DFT results

According to DFT (LDA), PtNi3Ge4 in Pmc2_1 (uniaxial strain ε = +3% along [100]) has a DOS within ~0.4 eV of EF of 0.302 states/eV per atom and a stress along the uniaxial loading direction (positive for tension) of 3.364 GPa. At the DFT-PBE level, a 2D form of NbWTe4 (biaxial in-plane strain ε = +1.5%) shows a work function of 4.95 eV. According to TPSS, PdNiGeSi in Pmn21 (+3% biaxial strain in the (001) plane) has a DOS within ~0.2 eV of EF of 0.272 states/eV per atom, a strain-induced change in total energy of 16.55 meV per atom and a half-trace of the in-plane stress tensor (compression negative) of 5.723 GPa. At the PET-OMat-S (machine-learned potential) level, LuLaCrGa6 in F-43m shows a ΔHf of -0.42 eV per atom. According to PET-OMat-S+D3(BJ) (machine-learned potential), GeSiO4 in P21 (+0.75% biaxial strain in the (001) plane) has a strain-induced change in total energy of 0.277 meV per atom and a half-trace of the in-plane stress tensor (compression negative) of 0.429 GPa. According to DFT-PBEsol, VSnPtSe6 in P3m1 ((0001) plane strained biaxially by +1%) has a net magnetization of 0.14 μ_B/atom. According to DFT-PBEsol, ZnBiS in Pnma has a ΔHf of -0.22 eV per atom. At the HSEsol level, CTi3O8 in R3m shows a calculated energy gap of 4.39 eV. According to rVV10, LuTaO4 in P2/c has a calculated direct band gap of 4.426 eV. According to DFT-PBE, Ca2Ni2Ge in Fdd2 has a net magnetization of 0.00 μ_B/atom. According to DFT-PBEsol, Si2CGe in R3m has an atomic volume of 14.8 Å³/atom. According to AM05, BCT-ZnO has a calculated energy gap of 0.75 eV. Measurements on ZnO (phase not stated) find a band gap of 3.4 eV (Zn-excess phosphor). According to revPBE, BiFe2AlO6 in R3 has a hole eff. mass (directional harmonic avg.) of 1.462 m_e and a largest single-site spin moment (m_max) of 3.849 μ_B. According to MACE-MPA-0 (machine-learned potential), CaLa2TiO6 in P2_1/c (uniaxial strain ε = +1.5% along [010]) has an atomic volume of 13.9 Å³/atom. At the DFT-PBE level, rock-salt TaC in Fm-3m (+1.5% uniaxial strain along [001]) shows a lowest optical phonon frequency at Γ (imaginary shown as negative) of 501.1 1/cm. At the DFT-r2SCAN level, ordered InP0.5Sb0.5 in P3m1 (remark: doubtful) shows a DOS within ~0.2 eV of EF of 0.024 states/eV per atom.